Simulation summary

Formula & Symmetry & Method & Result \\
\hline
Ti5Cr7 & P-3m1 & r2SCAN & ρ × λ (worst axis) 38.5 ×10⁻¹⁶ Ω m² \\
CrMnSi2 & P21 & r2SCAN & elastic constant C44 123 GPa; elastic constant C55 122 GPa; elastic constant C66 120 GPa; elastic constant C15 -2.4 GPa; elastic constant C25 -2.4 GPa; elastic constant C35 -4.3 GPa \\
K2NpPuBr8 & P-1 & r2SCAN+rVV10 shifted to the HSE06 gap & calculated onset energy in excess of the band gap E_g 0.16 eV; direct optical absorption onset E_onset at 10 μm⁻¹ 5.24 eV; optical absorption coefficient for vertical transitions at a wavelength of 589 nm 0.00 per μm; ideal solar cell efficiency for a 0.5 μm thick absorber with direct absorption only 3.3 % \\
CoGa2O4 & Imma & r2SCAN+U & net magnetic moment μ 0.0 μB per atom \\
FeRhIrAl & F-43m & r2SCAN & average net Bader charge per Fe atom 0.81 e; average net Bader charge per Rh atom -1.06 e; average net Bader charge per Ir atom -1.88 e; average net Bader charge per Al atom 2.13 e \\
MnScIrO6 & P-31c & HSE06 & calculated bandgap E_g for a single spin orientation 3.15 eV \\
Ca2Rh3PdAs4 & P-4m2 & r2SCAN & average net Bader charge per Ca atom 1.44 e; average net Bader charge per Rh atom -0.49 e; average net Bader charge per Pd atom -0.33 e; average net Bader charge per As atom -0.27 e \\
KLiSn & I4/mmm & r2SCAN & N(E_F) with SOC 0.23 per eV per atom \\
KLuGe2O6 & C2/c & r2SCAN & average net Bader charge per K atom 0.85 e; average net Bader charge per Lu atom 2.25 e; average net Bader charge per Ge atom 2.49 e; average net Bader charge per O atom -1.35 e \\
Y3Zn2Si4 & C2/m & r2SCAN & elastic constant C46 -5.1 GPa \\
Sr2TiS8O28 & P2_1/c & r2SCAN & formation energy relative to the convex hull 0.0 meV atom⁻¹; atomisation energy per atom 4.64 eV atom⁻¹; D_calc 2.71 g/cm³ \\
Mg2Ni3Sn3 & P6_3/mcm & r2SCAN & g(E_F) 0.40 per eV per atom \\